First-principles data

CaZrPt₂ (No. 123) by MS0 (remark: doubtful) → density of states within about 0.2 eV of the Fermi level 0.534 states/eV per atom, mean Fermi velocity 5.579 10⁵ m/s
Ti₂Rh (No. 139), -2.4% biaxial strain in the (001) plane by HSE06 (remark: doubtful: the average over energy may be far from the value at the Fermi level itself, and can even change the other way) → density of states within about 0.2 eV of the Fermi level 0.337 states/eV per atom
WPt (No. 51), on the lattice of TaPt by r2SCAN → density of states within about 0.2 eV of the Fermi level 0.644 states/eV per atom, mean Fermi velocity 4.021 10⁵ m/s, Drude plasma energy (mean over directions) 4.968 eV, resistivity times mean free path, ρλ (mean over directions) 10.71 10⁻¹⁶ Ω m²
Ba₂SrRuO₆ (No. 87), -1.5% biaxial strain in the (001) plane by vdW-DF2 (remark: not the ground state) → density of states within about 0.2 eV of the Fermi level 0.476 states/eV per atom, spin polarisation near the Fermi level 94.92 %, largest spin moment on one atom 1.196 μB
TiMoCo₆ (No. 123) by vdW-DF-cx → density of states within about 0.2 eV of the Fermi level 0.926 states/eV per atom
NiAg₈ (No. 139) by r2SCAN+rVV10 → density of states within about 0.2 eV of the Fermi level 0.312 states/eV per atom
Ti₃MoCo₂ (No. 42) by HSE06 → density of states within about 0.2 eV of the Fermi level 0.865 states/eV per atom
FeCo₂Pt (No. 123) by r2SCAN+rVV10 → density of states within about 0.2 eV of the Fermi level 0.709 states/eV per atom, mean Fermi velocity 4.188 10⁵ m/s, spin polarisation near the Fermi level -66.27 %, largest spin moment on one atom 3.117 μB